Calculated properties

With BEEF-vdW, we obtain for a (10-10)-oriented rhombohedral Ru5Ni surface (space group R32, no. 155) (8.0-Å-thick slab) (remark: doubtful: it includes the strain energy of another functional's geometry) a surface energy of 3.1 J/m².

With r2SCAN, we obtain for a (10-10) film of Ca2Pd4InSn (about 8 Å thick, with Sr for the outermost Ca) (remark: doubtful) a density of states within about 0.2 eV of the Fermi level of 0.442 states/eV per atom.

Calculations on Fe_{Co} in orthorhombic ScCoSn4 (space group Fmmm, no. 69) (1 out of 4) with r2SCAN (remark: doubtful: the cells may be in different spin or electronic states, so their differences needn't come from the stated change) yield a substitution energy of 0.3 eV.

With r2SCAN+D3(BJ), we obtain for an isolated sheet of rhombohedral nickel monoselenide (NiSe) (space group R-3m, no. 166) (2-layer slab) a density of states within about 0.2 eV of the Fermi level of 0.760 states/eV per atom.